scandium molybdenum silicide (Sc2MoSi2) (P4/mbm), (100) surface, 10.0 Å thin film; DFT-PBEsol; density of states within about 0.2 eV of the Fermi level: 0.810 states/eV per atom
Te2SeSO8 (Cm); hybrid DFT (HSE06) (remark: doubtful: it includes the strain energy of another functional's geometry); energy of mixing from TeSO4 and TeSeO4 in the Ima2 structure: -0.497 meV/atom
Hg2Zn3S4Se (Cm), (010) surface, 5.9 Å thin film; DFT-PBEsol; calculated band gap: 1.57 eV
francium rubidium oxide (FrRbO4) (C2/m), (010) surface, 4.3 Å thin film; DFT (r2SCAN); mean distance to the nearest neighbour: 1.847 Å; distance between the film's outermost nuclei: 2.422 Å; shortest distance between two atoms: 1.330 Å
Sc-Pt-Al compound ScPt4Al3 (R-3m), neutral Sc vacancy defect, 32-atom supercell; hybrid DFT (HSE06); density of states within about 0.4 eV of the Fermi level: 0.277 states/eV per atom
SrNbNO2 (I4cm); DFT-PBEsol; bulk modulus: 133 GPa
Pd-Au-Ag compound Pd5Au2Ag (Pbam), Li-for-Ag substitution, 1 out of 4; r2SCAN+SOC (remark: doubtful: it includes the strain energy of another functional's geometry); substitution energy: -1.00 eV
Hf-Zr-Bi compound HfZrBi (I4mm), (110) surface, 13.2 Å thin film; hybrid DFT (HSE06); work function: 3.80 eV